DFT results

Q: What does PyBaMM give for LiMnPO4 (Pnma) (cutoff: 4.4, rate: 1, voltage: 4.36, barrier: 0.35)?
A: The delivered cathode specific energy in the modeled cell is 603 Wh/kg, the simulated cell discharge capacity normalized to cathode mass is 139 mAh/g and the mean discharge voltage (cell simulation) is 4.33 V.